{"formula": "tetragonal Mn-Cu-Zn compound MnCu2Zn", "sg": "#123", "case": "(001) plane strained biaxially by -1.5%", "xc": "GGA-PBEsol", "density of states within about 0.4 eV of the Fermi energy [states/eV per atom]": 0.662, "maximum spin magnetic moment on a single atom [Bohr magnetons]": 3.067, "E_strained − E_unstrained [meV per atom]": 1.046, "⟨σ_∥⟩ (tension positive) [GPa]": -0.672}